HISS predicts that AlMgB4 (P6/mmm, no. 191) (2 + 2 superlattice) has a near-Fermi-level density of states (DOS, window half-width ≈ 0.4 eV) of 0.091 states/eV per atom.

HSE06 gives ordered Zr0.5Ti0.5NbSi (P4mm, no. 99) a calculated electronic band gap of 0.00 eV.

r²SCAN+D3(BJ) gives cesium tetrahydridoborate (F-43m, no. 216) a calculated electronic band gap of 6.05 eV.

r2SCAN predicts that ordered TiSi0.25Ge0.75 (Cm, no. 8) has a V/N of 15.6 Å³/atom.

r²SCAN+SOC predicts that CoSn2 (I4/mcm) (-1.2% uniaxial strain along [100]) has a near-Fermi-level density of states (DOS, window half-width ≈ 0.2 eV) of 0.452 states/eV per atom, an E(ε) − E(0) of 1.711 meV atom⁻¹ and a uniaxial stress (tension positive) of -2.454 GPa.

HISS+SOC gives Ru3W (Pmmn, no. 59) a near-Fermi-level density of states (DOS, window half-width ≈ 0.2 eV) of 0.718 states/eV per atom.

PET-MAD-S 1.6 (machine-learned potential) predicts that PtRaBr6 (R-3m, no. 166) (remark: without LO-TO splitting) has an ω_max(Γ) of 202 cm⁻¹.

LDA predicts that ordered Zr0.5Ti0.5GeO4 (C222, no. 21) (remark: doubtful: it includes the strain energy of another functional's geometry) has a ΔE_f of -2.77 eV per atom.

r²SCAN+rVV10 predicts that AlYI4 (C2/m, no. 12) has a ΔE_f of -1.30 eV per atom.

r2SCAN predicts that rhombohedral CuScO2 has an incompressibility of 149 GPa.

r2SCAN predicts that AlGaInN3 (Cm, no. 8) has a ρ_calc of 5.706 g/cc, an average distance from each atom to its closest neighbor of 1.941 Å, a cell parameter a of 10.85 Å, a lattice constant b of 3.248 Å, a c of 4.630 Å and a β angle of the conventional unit cell of 115.3 °.

PET-MAD-S 1.6 (machine-learned potential) predicts that VKBr6 (F-43m, no. 216) has a V/N of 32.5 Å³/atom.